Relaxed structures from a DFT study of these cases:
- Ge on Ga's site with added H near the interface of Si3N4 on the polar faces of GaN
- Ge on Ga's site near the interface of Si3N4 on the polar faces of GaN

They can include metastable forms and reference structures, such as a clean host or a free molecule. Learned potentials proposed many of the starting structures, and made any amorphous part.

A periodic cell (Ga74GeH21N146Si50, net moment 1 μB), relaxed in r2SCAN:
292
Lattice="11.4786 0 0 -0.4415 11.4701 0 -0.2932 -0.2245 23.9293" pbc="T T T"
H 7.222 10.313 0.015
N 10.16 1.232 0.438
N 0.033 6.627 0.54
N 9.183 4.402 0.681
N 1.686 0.433 0.832
N 6.991 1.966 0.792
N 3.838 2.713 0.838
N 0.762 3.565 0.833
N 6.13 4.98 0.761
N 2.168 8.856 0.818
N 10.537 9.635 0.769
N 4.301 11.092 0.78
N 3.059 5.773 0.855
N 8.299 7.353 0.917
N 5.259 8.077 0.882
N 7.412 10.406 1.002
Ga 8.736 2.499 1.245
Ga 10.132 7.837 1.331
Ga 9.228 10.973 1.3
Ga 6.526 0.277 1.445
Ga 0.403 1.678 1.351
Ga 5.69 3.171 1.405
Ga 10.949 4.871 1.411
Ga 4.751 6.261 1.408
Ga 1.787 7.028 1.351
Ga 0.842 10.182 1.369
Ga 3.372 0.901 1.45
Ga 2.583 4.085 1.461
Ga 7.844 5.557 1.451
Ga 6.993 8.615 1.541
Ga 3.916 9.338 1.485
N 0.356 1.741 3.327
N 8.793 2.504 3.263
N 10.966 4.826 3.329
N 1.697 7.089 3.335
N 10.103 7.841 3.293
N 0.816 10.122 3.344
N 9.216 10.939 3.28
N 6.53 0.199 3.397
N 3.473 0.948 3.4
N 5.652 3.259 3.366
N 2.569 4.002 3.403
N 7.871 5.544 3.369
N 4.814 6.317 3.379
N 6.996 8.614 3.445
N 3.909 9.365 3.404
Ga 10.529 9.646 3.942
Ga 1.68 0.45 3.975
Ga 10.091 1.238 3.977
Ga 7.011 1.996 3.956
Ga 3.899 2.733 4.025
Ga 0.803 3.507 3.992
Ga 9.209 4.266 3.975
Ga 6.099 5.029 4.015
Ga 3.024 5.807 3.977
Ga -0.047 6.595 3.99
Ga 8.341 7.332 3.99
Ga 2.121 8.86 4.007
Ga 7.452 10.426 3.99
Ga 5.227 8.084 4.051
Ga 4.342 11.157 4.052
N 1.685 0.457 5.95
N 10.095 1.224 5.942
N 7.008 1.986 5.928
N 0.809 3.508 5.949
N 9.214 4.273 5.927
N 3.022 5.806 5.943
N -0.055 6.571 5.931
N 8.326 7.339 5.927
N 10.525 9.641 5.899
N 7.451 10.412 5.944
N 3.9 2.741 5.976
N 6.112 5.031 5.957
N 5.223 8.098 5.987
N 2.128 8.874 5.958
N 4.343 11.159 5.997
Ga 10.096 7.857 6.521
Ga 6.562 0.207 6.596
Ga 3.444 0.963 6.619
Ga 0.38 1.731 6.619
Ga 8.764 2.49 6.582
Ga 5.672 3.242 6.59
Ga 2.576 4.025 6.596
Ga 10.98 4.787 6.582
Ga 7.882 5.551 6.556
Ga 4.783 6.301 6.597
Ga 1.711 7.086 6.586
Ga 7.002 8.625 6.569
Ga 3.89 9.372 6.61
Ga 0.801 10.148 6.581
Ga 9.217 10.909 6.567
N 8.766 2.488 8.535
N 5.668 3.237 8.541
N 10.993 4.794 8.535
N 7.881 5.566 8.494
N 4.788 6.295 8.543
N 1.714 7.097 8.53
N 10.102 7.875 8.451
N 6.999 8.632 8.515
N 9.246 10.887 8.536
N 6.561 0.191 8.56
N 3.44 0.961 8.576
N 0.391 1.729 8.594
N 2.578 4.024 8.555
N 3.878 9.363 8.552
N 0.77 10.141 8.566
Ga 9.207 4.3 9.125
Ga -0.055 6.602 9.132
Ga 8.334 7.354 9.115
Ga 5.232 8.09 9.141
Ga 10.095 1.224 9.205
Ga 6.997 1.981 9.19
Ga 3.896 2.753 9.215
Ga 0.835 3.52 9.241
Ga 6.128 5.021 9.155
Ga 3.013 5.807 9.199
Ga 2.123 8.863 9.237
Ga 7.456 10.395 9.202
Ga 4.324 11.144 9.179
Ga 1.7 0.445 9.294
Ge 10.524 9.621 9.274
N 9.202 4.354 11.048
N 8.368 7.4 11.031
N 10.063 1.256 11.138
N 6.149 5.002 11.104
N 3.005 5.822 11.145
N -0.065 6.667 11.052
N 5.255 8.062 11.076
N 4.289 11.106 11.114
N 6.997 1.973 11.155
N 3.903 2.777 11.168
N 0.83 3.545 11.233
N 2.141 8.863 11.192
N 7.453 10.414 11.168
N 1.735 0.448 11.269
Ga 10.963 4.891 11.649
N 10.578 9.823 11.629
Ga 6.487 0.166 11.72
Ga 8.778 2.579 11.698
Ga 7.882 5.642 11.713
Ga 4.801 6.265 11.705
Ga 7.014 8.602 11.707
Ga 5.675 3.235 11.774
Ga 1.672 7.075 11.819
Ga 10.107 7.952 11.765
Ga 3.938 9.294 11.754
Ga 3.504 0.985 11.859
Ga 0.356 1.724 11.851
Ga 2.604 4.069 11.923
Ga 9.132 11.038 11.958
Ga 0.952 10.143 12.096
H 3.786 1.138 13.444
H 0.218 1.543 13.389
N 6.107 0.002 13.551
N 8.945 2.949 13.554
N 10.803 5.192 13.584
N 8.076 5.766 13.632
N 5.013 6.104 13.6
N 6.992 8.275 13.594
N 1.405 7.138 13.745
N 9.995 7.785 13.657
N 4.071 8.678 13.748
N 2.951 4.276 13.8
N 5.579 3.142 13.86
N 9.016 0.013 13.97
H -0.009 4.518 13.993
N 1.623 9.829 14.002
H 6.55 3.389 14.087
Si 9.154 4.571 14.08
H 4.272 9.615 14.13
Si 8.402 7.405 14.16
Si 5.503 7.609 14.196
Si -0.211 6.825 14.278
Si 4.558 4.65 14.354
H 0.45 2.654 14.459
Si 2.4 8.333 14.497
H 9.318 10.978 14.505
Si 5.583 1.333 14.573
Si 6.951 11.187 14.637
Si 8.824 1.725 14.73
N 0.555 3.394 15.159
N 7.239 1.386 15.293
Si 2.178 3.901 15.269
Si 0.906 10.595 15.275
N 1.517 0.804 15.515
N 9.21 4.328 15.748
N 10.676 10.636 15.688
N 3.372 2.732 15.847
N 4.651 0.449 15.907
N 10.094 1.836 15.921
N 5.697 7.644 15.909
N 8.468 7.848 15.867
N 6.587 10.17 15.933
N -0.38 6.779 16.027
N 4.712 4.827 16.087
Si 10.618 3.458 16.179
N 2.81 8.03 16.184
Si -0.106 0.799 16.288
Si 3.02 1.171 16.284
H 9.044 5.115 16.361
N 1.957 5.248 16.402
Si 7.04 8.583 16.447
Si 9.809 7.577 16.903
Si 4.382 7.919 16.909
N 1.294 10.026 16.917
Si 5.268 10.858 16.924
Si 4.542 3.335 16.982
H 6.421 2.05 17.062
Si 3.453 5.388 17.204
Si 0.506 5.744 17.162
Si -0.361 10.192 17.31
N 4.252 9.569 17.54
N 11.077 4.202 17.621
Si 2.516 9.158 17.614
N 5.698 2.352 17.722
H 6.814 6.038 17.84
N 2.594 1.347 17.932
N 10.306 8.908 17.948
N -0.145 0.311 18.011
N 9.401 6.427 18.095
N 4.074 6.688 18.108
N 6.857 0.113 18.177
N 3.501 3.995 18.199
N 7.087 8.76 18.159
H 2.046 0.606 18.343
N 0.611 6.738 18.598
H 8.744 2.132 18.654
Si 7.929 5.983 18.798
Si 2.674 2.726 18.937
Si 7.374 10.353 18.885
N 9.641 2.197 19.129
Si 10.063 3.878 19.057
Si 5.918 1.267 19.153
N 8.356 4.418 19.338
N 2.114 8.839 19.347
Si 10.362 0.677 19.424
Si 10.57 6.503 19.378
N 8.98 10.663 19.511
Si 6.504 8.117 19.724
Si 10.113 9.288 19.651
Si 4.282 6.268 19.83
N 4.979 -0.073 19.955
N 1.298 3.02 19.965
Si 1.61 7.259 19.951
N 3.811 2.295 20.125
N 10.929 4.968 20.082
N 5.432 4.893 20.171
N 2.571 5.85 20.279
N 7.501 6.853 20.251
N 9.904 7.762 20.325
N 4.898 7.915 20.28
N 6.641 9.747 20.322
N 6.402 2.465 20.372
Si 7.117 4.029 20.438
N 2.144 0.311 20.511
Si 1.127 4.645 20.614
N -0.025 9.881 20.605
Si 1.721 10.056 20.59
Si 3.777 0.734 20.797
Si 4.897 3.36 20.758
Si 4.783 9.729 20.808
N 10.991 0.929 21.138
Si 1.132 1.59 21.054
H -0.384 10.697 21.118
Si 8.696 7.365 21.473
H 0.169 8.227 21.528
N 0.709 7.362 21.569
N 3.14 9.869 21.683
Si 7.263 10.089 21.919
N 8.365 0.281 22.146
N 7.364 4.295 22.175
N 0.777 4.824 22.323
N 8.208 8.741 22.323
N 4.517 3.633 22.415
N 9.548 6.02 22.365
N 5.533 10.143 22.409
H 7.564 0.82 22.497
N 4.08 0.935 22.474
Si 9.804 1.256 22.497
N 1.677 2.295 22.537
N 10.122 3.03 22.517
H 5.497 6.118 22.563
Si -0.161 6.231 22.648
Si 8.97 4.391 22.835
Si 5.787 4.719 22.941
Si 3.429 2.402 23.045
Si 0.382 3.347 23.04
Si 4.053 10.824 22.96
H 1.938 8.63 23.725
H 10.17 9.394 23.677
H 7.95 7.28 23.835
H 4.999 7.905 23.792

A periodic cell (Ga74GeH21N146Si50, charge +1), relaxed in r2SCAN:
292
Lattice="11.4786 0 0 -0.4415 11.4701 0 -0.2932 -0.2245 23.9293" pbc="T T T"
H 7.239 10.302 0.026
N 10.159 1.233 0.447
N 0.033 6.63 0.547
N 9.184 4.405 0.69
N 6.993 1.967 0.806
N 3.839 2.715 0.842
N 0.762 3.567 0.84
N 6.131 4.982 0.767
N 2.167 8.858 0.834
N 10.538 9.636 0.786
N 4.302 11.092 0.784
N 1.685 0.435 0.851
N 3.056 5.778 0.874
N 8.303 7.356 0.931
N 5.264 8.08 0.898
N 7.416 10.405 1.015
Ga 8.739 2.5 1.246
Ga 10.134 7.838 1.342
Ga 9.23 10.975 1.31
Ga 6.527 0.274 1.446
Ga 0.401 1.682 1.357
Ga 5.69 3.174 1.406
Ga 10.951 4.876 1.418
Ga 4.753 6.263 1.411
Ga 1.782 7.03 1.363
Ga 0.841 10.183 1.381
Ga 3.374 0.903 1.453
Ga 2.582 4.085 1.463
Ga 7.845 5.561 1.459
Ga 3.917 9.34 1.491
Ga 6.998 8.615 1.559
N 0.354 1.742 3.342
N 8.796 2.504 3.273
N 10.967 4.834 3.343
N 10.104 7.846 3.313
N 9.218 10.939 3.299
N 6.532 0.196 3.405
N 3.473 0.948 3.409
N 5.653 3.261 3.371
N 2.569 4.002 3.41
N 7.875 5.55 3.384
N 4.815 6.317 3.386
N 1.691 7.09 3.357
N 3.908 9.364 3.415
N 0.814 10.123 3.364
N 7.002 8.613 3.469
Ga 1.681 0.452 3.978
Ga 10.09 1.238 3.986
Ga 7.011 1.997 3.953
Ga 3.9 2.735 4.025
Ga 0.802 3.511 3.994
Ga 9.21 4.267 3.978
Ga 6.101 5.029 4.016
Ga 3.025 5.806 3.976
Ga -0.053 6.602 4.012
Ga 8.35 7.334 4.013
Ga 2.121 8.862 4.016
Ga 10.528 9.646 3.957
Ga 7.454 10.428 4.001
Ga 5.227 8.082 4.053
Ga 4.343 11.158 4.052
N 7.007 1.987 5.931
N 9.214 4.272 5.935
N 3.02 5.804 5.947
N 10.526 9.646 5.932
N 1.685 0.454 5.967
N 10.092 1.219 5.964
N 3.9 2.741 5.98
N 0.807 3.511 5.955
N 6.114 5.032 5.963
N -0.07 6.585 5.972
N 8.345 7.345 5.967
N 5.224 8.095 5.993
N 2.126 8.877 5.977
N 7.457 10.414 5.966
N 4.343 11.159 6.001
Ga 6.558 0.211 6.593
Ga 3.447 0.965 6.616
Ga 0.38 1.735 6.618
Ga 8.759 2.491 6.581
Ga 5.672 3.242 6.588
Ga 2.576 4.022 6.596
Ga 10.977 4.785 6.586
Ga 7.882 5.548 6.558
Ga 4.783 6.297 6.595
Ga 1.715 7.082 6.588
Ga 10.102 7.88 6.578
Ga 6.998 8.623 6.57
Ga 3.894 9.372 6.606
Ga 0.803 10.149 6.589
Ga 9.218 10.908 6.583
N 8.762 2.483 8.539
N 5.667 3.232 8.543
N 10.988 4.798 8.542
N 7.887 5.567 8.499
N 4.788 6.286 8.544
N 1.717 7.087 8.534
N 6.991 8.626 8.518
N 3.878 9.359 8.549
N 6.557 0.189 8.56
N 3.438 0.954 8.576
N 0.388 1.729 8.597
N 2.576 4.015 8.558
N 10.12 7.959 8.574
N 0.757 10.132 8.612
N 9.256 10.868 8.592
Ga 9.205 4.296 9.131
Ga -0.038 6.59 9.146
Ga 8.311 7.35 9.126
Ga 5.223 8.078 9.14
Ga 10.095 1.242 9.206
Ga 6.991 1.978 9.192
Ga 3.896 2.747 9.218
Ga 0.835 3.519 9.246
Ga 6.127 5.013 9.158
Ga 3.018 5.792 9.2
Ga 2.141 8.841 9.231
Ga 7.426 10.385 9.198
Ga 4.319 11.139 9.18
Ga 1.704 0.46 9.293
Ge 10.542 9.675 9.276
N 8.339 7.37 11.031
N 10.062 1.237 11.138
N 9.198 4.337 11.051
N 6.14 4.979 11.108
N 3.005 5.796 11.143
N -0.056 6.626 11.056
N 5.243 8.042 11.073
N 4.273 11.09 11.113
N 6.993 1.958 11.157
N 3.893 2.749 11.17
N 0.827 3.52 11.242
N 2.149 8.824 11.177
N 10.543 9.721 11.224
N 7.422 10.389 11.156
N 1.707 0.418 11.261
Ga 6.467 0.158 11.722
Ga 8.769 2.566 11.703
Ga 10.96 4.857 11.662
Ga 7.866 5.614 11.722
Ga 4.797 6.246 11.709
Ga 10.085 7.866 11.724
Ga 6.992 8.579 11.707
Ga 5.664 3.212 11.781
Ga 1.68 7.039 11.824
Ga 3.939 9.279 11.759
Ga 3.484 0.96 11.872
Ga 0.35 1.709 11.864
Ga 2.607 4.046 11.931
Ga 9.099 11.012 11.875
Ga 0.96 10.101 12.014
H 3.7 1.094 13.443
H 0.208 1.499 13.395
N 8.953 2.952 13.549
N 6.106 0.001 13.552
N 10.796 5.206 13.586
N 8.091 5.782 13.631
N 5.018 6.099 13.601
N 10.002 7.837 13.615
N 6.984 8.284 13.59
N 1.404 7.125 13.737
N 4.06 8.682 13.741
N 2.956 4.275 13.798
N 9.038 -0.02 13.919
N 5.584 3.127 13.868
N 1.556 9.81 13.947
H -0.012 4.544 14.013
H 6.556 3.38 14.084
Si 9.154 4.575 14.086
Si 8.404 7.427 14.149
H 4.265 9.617 14.13
Si 5.498 7.607 14.199
Si -0.216 6.842 14.266
Si 4.56 4.647 14.361
H 0.453 2.656 14.455
Si 2.386 8.331 14.483
H 9.336 10.959 14.481
Si 5.622 1.33 14.596
Si 6.968 11.163 14.617
Si 8.849 1.714 14.711
N 0.553 3.403 15.145
Si 0.893 10.597 15.25
N 7.277 1.364 15.281
Si 2.178 3.904 15.269
N 1.526 0.802 15.502
N 9.206 4.324 15.75
N 10.67 10.643 15.674
N 3.372 2.736 15.846
N 4.666 0.458 15.904
N 10.107 1.833 15.904
N 5.697 7.646 15.906
N 8.474 7.861 15.852
N 6.595 10.168 15.926
N -0.387 6.79 16.011
N 4.713 4.83 16.089
Si 10.619 3.458 16.175
N 2.808 8.039 16.165
Si -0.096 0.801 16.286
Si 3.025 1.174 16.279
H 9.041 5.108 16.368
N 1.956 5.255 16.393
Si 7.043 8.583 16.447
Si 9.807 7.582 16.901
Si 4.378 7.923 16.903
N 1.289 10.018 16.886
Si 5.277 10.86 16.924
Si 4.542 3.338 16.985
H 6.436 2.066 17.078
Si 3.449 5.39 17.205
Si 0.504 5.751 17.154
Si -0.363 10.191 17.297
N 4.25 9.574 17.527
N 11.079 4.207 17.613
Si 2.512 9.165 17.604
N 5.699 2.358 17.724
H 6.813 6.039 17.84
N 2.596 1.347 17.926
N 10.303 8.912 17.941
N -0.139 0.31 18.003
N 9.399 6.428 18.087
N 4.065 6.695 18.102
N 6.856 0.115 18.174
N 3.496 3.997 18.197
N 7.089 8.762 18.156
H 2.056 0.603 18.342
N 0.607 6.746 18.587
H 8.742 2.135 18.664
Si 7.929 5.984 18.798
Si 2.674 2.725 18.938
Si 7.376 10.356 18.885
N 9.65 2.2 19.117
Si 10.066 3.881 19.054
Si 5.915 1.269 19.157
N 8.359 4.42 19.339
N 2.109 8.848 19.335
Si 10.366 0.679 19.42
Si 10.569 6.507 19.373
N 8.983 10.667 19.504
Si 10.113 9.291 19.647
Si 6.505 8.119 19.724
Si 4.28 6.271 19.828
Si 1.608 7.264 19.943
N 4.98 -0.073 19.955
N 1.302 3.022 19.967
N 3.819 2.293 20.119
N 10.933 4.973 20.077
N 5.431 4.896 20.17
N 2.568 5.856 20.272
N 7.502 6.854 20.251
N 9.901 7.765 20.319
N 4.897 7.918 20.274
N 6.644 9.748 20.322
N 6.405 2.467 20.374
Si 7.119 4.032 20.44
N 2.145 0.315 20.51
Si 1.13 4.649 20.615
N -0.025 9.884 20.6
Si 1.72 10.06 20.586
Si 3.779 0.734 20.799
Si 4.899 3.362 20.758
Si 4.783 9.73 20.808
N 10.991 0.933 21.137
Si 1.132 1.593 21.057
H -0.386 10.697 21.117
Si 8.697 7.368 21.474
H 0.166 8.229 21.523
N 0.707 7.365 21.564
N 3.139 9.871 21.681
Si 7.264 10.089 21.921
N 8.366 0.281 22.148
N 7.365 4.299 22.179
N 0.778 4.827 22.325
N 8.21 8.742 22.328
N 4.518 3.634 22.417
N 9.55 6.024 22.367
N 5.533 10.141 22.411
H 7.561 0.825 22.483
N 4.079 0.935 22.477
Si 9.804 1.257 22.496
N 1.676 2.296 22.542
N 10.122 3.032 22.524
H 5.494 6.121 22.568
Si -0.16 6.235 22.648
Si 8.97 4.394 22.839
Si 5.787 4.722 22.943
Si 3.429 2.403 23.048
Si 0.382 3.35 23.044
Si 4.052 10.823 22.961
H 1.932 8.631 23.74
H 10.172 9.395 23.694
H 7.955 7.287 23.849
H 5.011 7.913 23.807

A periodic cell (Ga74GeH21N146Si50, charge +1), relaxed in HSE06:
292
Lattice="11.4786 0 0 -0.4415 11.4701 0 -0.2932 -0.2245 23.9293" pbc="T T T"
H 7.244 10.297 0.027
N 10.162 1.235 0.447
N 0.031 6.632 0.54
N 9.185 4.408 0.686
N 6.996 1.968 0.826
N 3.841 2.717 0.838
N 0.763 3.569 0.835
N 6.132 4.984 0.763
N 2.167 8.86 0.841
N 10.539 9.638 0.795
N 4.305 11.091 0.778
N 1.687 0.436 0.872
N 3.056 5.779 0.895
N 8.306 7.36 0.932
N 5.267 8.082 0.905
N 7.418 10.403 1.015
Ga 8.742 2.502 1.247
Ga 10.135 7.84 1.346
Ga 9.23 10.976 1.314
Ga 6.53 0.271 1.447
Ga 0.402 1.686 1.358
Ga 5.691 3.177 1.406
Ga 10.953 4.878 1.412
Ga 4.756 6.263 1.415
Ga 1.779 7.032 1.365
Ga 0.842 10.184 1.392
Ga 3.38 0.905 1.451
Ga 2.583 4.083 1.464
Ga 7.846 5.563 1.455
Ga 3.918 9.341 1.493
Ga 7.001 8.616 1.565
N 0.354 1.745 3.344
N 8.799 2.506 3.275
N 10.968 4.835 3.339
N 10.105 7.847 3.317
N 9.219 10.94 3.303
N 6.534 0.195 3.407
N 3.477 0.949 3.409
N 5.654 3.263 3.372
N 2.57 4 3.411
N 7.876 5.551 3.382
N 4.817 6.318 3.39
N 1.69 7.092 3.36
N 3.909 9.366 3.417
N 0.814 10.124 3.372
N 7.004 8.614 3.474
Ga 7.013 1.998 3.948
Ga 1.683 0.455 3.976
Ga 10.091 1.24 3.988
Ga 3.902 2.736 4.025
Ga 0.803 3.513 3.994
Ga 9.212 4.269 3.977
Ga 6.103 5.03 4.017
Ga 3.025 5.806 3.972
Ga -0.053 6.602 4.014
Ga 8.351 7.334 4.015
Ga 2.123 8.862 4.019
Ga 10.528 9.647 3.961
Ga 7.455 10.429 4.005
Ga 5.228 8.084 4.056
Ga 4.345 11.159 4.054
N 7.008 1.987 5.93
N 9.215 4.273 5.935
N 3.021 5.805 5.946
N 10.527 9.646 5.935
N 1.686 0.455 5.967
N 10.093 1.219 5.966
N 3.901 2.741 5.981
N 0.808 3.512 5.956
N 6.116 5.032 5.964
N -0.07 6.586 5.974
N 8.346 7.345 5.969
N 5.225 8.096 5.995
N 2.127 8.877 5.979
N 7.458 10.414 5.97
N 4.345 11.159 6.003
Ga 6.56 0.212 6.593
Ga 3.448 0.965 6.616
Ga 0.381 1.736 6.617
Ga 8.76 2.492 6.579
Ga 5.673 3.243 6.586
Ga 2.578 4.023 6.594
Ga 10.977 4.786 6.586
Ga 7.884 5.548 6.559
Ga 4.783 6.297 6.594
Ga 1.716 7.081 6.588
Ga 10.103 7.881 6.58
Ga 6.999 8.624 6.572
Ga 3.895 9.372 6.607
Ga 0.804 10.15 6.589
Ga 9.219 10.909 6.586
N 8.763 2.483 8.538
N 5.668 3.232 8.542
N 10.988 4.8 8.542
N 7.888 5.567 8.5
N 4.789 6.285 8.544
N 1.717 7.086 8.534
N 6.992 8.626 8.52
N 6.559 0.189 8.561
N 3.439 0.953 8.577
N 0.388 1.729 8.595
N 2.577 4.015 8.556
N 10.121 7.963 8.578
N 3.879 9.359 8.551
N 0.753 10.131 8.613
N 9.259 10.866 8.596
Ga 9.206 4.296 9.13
Ga -0.038 6.591 9.146
Ga 8.312 7.351 9.127
Ga 5.224 8.077 9.14
Ga 10.096 1.242 9.203
Ga 6.992 1.978 9.191
Ga 3.897 2.747 9.215
Ga 0.836 3.52 9.242
Ga 6.127 5.013 9.158
Ga 3.019 5.792 9.2
Ga 2.141 8.841 9.229
Ga 7.427 10.385 9.199
Ga 4.321 11.138 9.18
Ga 1.704 0.459 9.289
Ge 10.542 9.674 9.277
N 8.339 7.369 11.032
N 10.062 1.237 11.136
N 9.2 4.336 11.051
N 6.141 4.976 11.108
N 3.006 5.798 11.143
N -0.057 6.626 11.056
N 5.244 8.04 11.074
N 4.277 11.085 11.113
N 6.993 1.958 11.156
N 3.894 2.749 11.168
N 0.829 3.522 11.236
N 2.148 8.824 11.176
N 10.542 9.72 11.219
N 7.422 10.388 11.159
N 1.708 0.416 11.255
Ga 6.468 0.16 11.724
Ga 8.769 2.566 11.702
Ga 10.961 4.857 11.661
Ga 7.868 5.613 11.721
Ga 4.798 6.243 11.711
Ga 10.083 7.864 11.724
Ga 6.991 8.577 11.709
Ga 5.663 3.211 11.78
Ga 1.679 7.04 11.824
Ga 3.938 9.275 11.756
Ga 3.486 0.958 11.866
Ga 0.353 1.711 11.855
Ga 2.609 4.047 11.928
Ga 9.099 11.014 11.87
Ga 0.961 10.101 12.009
H 3.694 1.091 13.442
H 0.214 1.503 13.393
N 8.954 2.953 13.547
N 6.111 0.018 13.555
N 10.8 5.203 13.586
N 8.095 5.777 13.628
N 5.022 6.09 13.602
N 9.998 7.831 13.614
N 6.981 8.274 13.592
N 1.398 7.131 13.736
N 4.057 8.675 13.738
N 2.953 4.278 13.799
N 9.037 -0.011 13.924
N 5.58 3.123 13.874
N 1.554 9.811 13.947
H -0.012 4.543 14.017
H 6.55 3.381 14.089
Si 9.161 4.574 14.082
H 4.265 9.605 14.13
Si 8.401 7.419 14.15
Si 5.495 7.6 14.198
Si -0.22 6.841 14.265
Si 4.554 4.641 14.366
H 0.462 2.655 14.467
Si 2.382 8.334 14.483
H 9.333 10.972 14.485
Si 5.628 1.34 14.603
Si 6.968 11.177 14.622
Si 8.854 1.72 14.713
N 0.559 3.405 15.151
N 7.282 1.371 15.287
Si 2.181 3.913 15.274
Si 0.898 10.599 15.251
N 1.532 0.804 15.505
N 9.211 4.322 15.744
N 10.677 10.651 15.672
N 3.373 2.744 15.845
N 4.67 0.472 15.903
N 10.117 1.838 15.9
N 5.696 7.648 15.904
N 8.471 7.859 15.852
N 6.594 10.174 15.924
N -0.393 6.788 16.008
N 4.704 4.833 16.092
Si 10.623 3.462 16.173
N 2.808 8.043 16.165
Si -0.087 0.805 16.284
Si 3.03 1.182 16.28
H 9.044 5.103 16.363
N 1.951 5.259 16.4
Si 7.04 8.588 16.44
Si 9.805 7.582 16.899
Si 4.379 7.929 16.901
N 1.289 10.021 16.883
Si 5.279 10.867 16.922
Si 4.535 3.342 16.988
H 6.423 2.059 17.077
Si 3.443 5.395 17.207
Si 0.493 5.753 17.154
Si -0.362 10.196 17.294
N 4.246 9.579 17.516
N 11.073 4.216 17.612
Si 2.513 9.165 17.597
N 5.688 2.355 17.721
H 6.813 6.05 17.845
N 2.593 1.358 17.922
N 10.302 8.914 17.933
N -0.137 0.312 18
N 9.403 6.43 18.088
N 4.063 6.702 18.1
N 6.845 0.121 18.174
N 3.498 4.004 18.203
N 7.086 8.77 18.151
H 2.053 0.616 18.337
N 0.604 6.752 18.582
H 8.737 2.147 18.697
Si 7.933 5.992 18.8
Si 2.68 2.728 18.941
Si 7.37 10.363 18.878
N 9.66 2.21 19.114
Si 10.068 3.892 19.052
Si 5.9 1.278 19.156
N 8.362 4.428 19.343
N 2.112 8.849 19.328
Si 10.371 0.685 19.418
Si 10.571 6.515 19.375
N 8.982 10.675 19.493
Si 10.111 9.299 19.635
Si 6.506 8.125 19.717
Si 4.279 6.278 19.823
Si 1.606 7.267 19.933
N 4.983 -0.072 19.954
N 1.312 3.031 19.971
N 3.831 2.286 20.113
N 10.939 4.98 20.075
N 5.43 4.903 20.178
N 7.501 6.86 20.248
N 2.567 5.863 20.267
N 9.897 7.775 20.315
N 4.899 7.926 20.267
N 6.645 9.753 20.316
N 6.405 2.48 20.366
Si 7.115 4.047 20.439
N 2.144 0.321 20.502
Si 1.133 4.66 20.612
N -0.022 9.891 20.582
Si 1.722 10.064 20.572
Si 3.778 0.727 20.8
Si 4.902 3.362 20.757
Si 4.787 9.738 20.8
N 10.996 0.936 21.136
Si 1.137 1.601 21.053
H -0.38 10.702 21.099
N 0.697 7.363 21.545
Si 8.694 7.373 21.469
H 0.151 8.222 21.494
N 3.144 9.887 21.666
Si 7.267 10.09 21.915
N 8.375 0.277 22.151
N 7.366 4.303 22.177
N 0.778 4.83 22.322
N 8.203 8.74 22.326
N 4.52 3.63 22.414
N 9.548 6.026 22.361
N 5.535 10.145 22.401
H 7.569 0.826 22.467
N 4.076 0.936 22.476
Si 9.811 1.257 22.5
N 1.678 2.3 22.54
N 10.124 3.032 22.526
H 5.487 6.118 22.566
Si -0.166 6.234 22.638
Si 8.972 4.396 22.837
Si 5.787 4.721 22.938
Si 3.429 2.404 23.044
Si 0.382 3.352 23.04
Si 4.056 10.826 22.953
H 1.929 8.637 23.75
H 10.176 9.397 23.705
H 5.016 7.912 23.817
H 7.961 7.296 23.853
